DFT results

According to ωB97M-V/SMD//B3LYP-D4, the transition state for hydrolysis of the Sc-N bond of the ScF2(H2O)-NHSc(OH)2(H2O) cluster model of ScN in water (3 further explicit waters, in pure water, hydrolysis; at this point: Sc-N breaks and H transfer) has a Sc–N(leaving group) Wiberg bond index of 0.12, a charge of the central Sc in Knizia's intrinsic atomic orbital scheme of 1.44 e and a q_IAO(leaving N) of -1.01 e.